First-principles data

Crystal  Symmetry  System  Functional  Remark  Result
SSb2Te2(010) surface  C2/m, No. 12  8.3 Å slab  PBE  -  electron affinity (EA) 3.95 eV
AlGa(100) surface  Aem2, No. 39  18.3 Å slab  r²SCAN+D3(BJ)  doubtful: it includes the strain energy of another functional's geometry  surface energy per unit area 1.02 J m-2
RuNiGe4  R-3m  -  LDA  -  DOS near EF (about ±0.4 eV) 0.464 states/eV per atom
AlGaIn2O6  R3, No. 146  -  PBEsol  -  formation energy -2.07 eV atom⁻¹
Fe4GeSi3  R3, No. 146  neutral antisite silicon on the iron sublattice (next to 6 Fe, 1 Ge and 6 Si), 32-atom simulation cell  LDA  -  total spin moment ms of the cell 1.926 μ_B; largest on-site spin moment 0.266 μ_B
hexagonal LiO  P6_3/mmc, No. 194  neutral lithium vacancy (site 2 of 2), O-rich limit, 32-atom supercell  LDA  doubtful: it includes the strain energy of another functional's geometry  defect formation energy 0.25 eV
GeHf2O8Si  I-4, No. 82  nitrogen dopant on an oxygen site (next to 1 Ge), with 12.5% nitrogen  PBE  doubtful  calculated energy gap between occupied and unoccupied states 1.037 eV
AlCdInO4  R3m, No. 160  -  RPBE  -  orientationally averaged effective hole mass (harmonic average) 2.812 m0
NiRuSi(10-10) surface  P-62m, No. 189  5.8 Å slab  r2SCAN  -  mean nearest-neighbour distance 2.382 Å; slab thickness between the outermost nuclei 4.203 Å; smallest interatomic separation 2.316 Å
scheelite-type BaO4W(001) surface  I4_1/a, No. 88  9.7 Å slab  rSCAN  -  E_vac − E_VBM 7.33 eV
AlCV2 MAX phase  -  lead dopant on an aluminum site, 1/8 substitution  r2SCAN  doubtful  substitutional energy 1.87 eV
Nb2O8TaV  P-1, No. 2  -  PBEsol  -  calculated energy gap 0.00 eV